Compound & Space group & System & Theory & Remark & Result \\
\hline
FeMn$_2$NiPd$_7$Pt & Cm, no. 8 & - & r²SCAN+rVV10 & doubtful: it includes the strain energy of another functional's geometry & E$_{mix}$ (ref. Mn$_2$FePtNi$_8$ and Mn$_2$FePtPd$_8$, both Cm) 11.75 meV per atom \\
AgAlCuTi & P4mm, no. 99 & (110) face, 6.0-Å-thick slab & EAM (force field) & - & E$_{surf}$ 1.22 J m⁻² \\